First-principles data

With HSE06, we obtain for the $\mathrm{Ag_{In}}$ defect in tetragonal InAlP$_{2}$ (P$\bar{4}$m2, tetragonal) (chemical potentials referenced to the elemental phases) (remark: not checked against measurements) a formation energy (E$_{F}$ = E$_{g}$/2) of 2.12 eV, a q minimizing the formation energy E$_{f}$(q) at E$_{F}$ = E$_{g}$/2 above the VBM of -2 e, a defect formation energy ΔH$_{D}$,q (q = +1, E$_{F}$ = E$_{V}$) of 2.75 eV, a defect formation energy ΔH$_{D}$,q (q = 0, E$_{F}$ = E$_{V}$) of 2.86 eV, a defect formation energy ΔH$_{D}$,q (q = -1, E$_{F}$ = E$_{V}$) of 3.37 eV and a defect formation energy ΔH$_{D}$,q (q = -2, E$_{F}$ = E$_{V}$) of 4.38 eV.